{"formula": "(101)-oriented alpha-cristobalite SiO₂ with 4.9 Q3 Si-OH surface sites per nm²", "case": "band of the antisymmetric Hf-Cl stretch of Cl bonded to Hf (mixed with the torsion of OH bonded to Si; one mode per cell) at the reacting site before the step O-HfCl3* + H2 → O-HfHCl2* + HCl (earlier: HfCl4 binds at O-H and loses Cl as HCl), 1.6 nm² cell", "xc": "r²SCAN+rVV10", "remark": "less sure, as it couples to atoms that were held", "relative weight of the specified vibration in the band [%]": 63}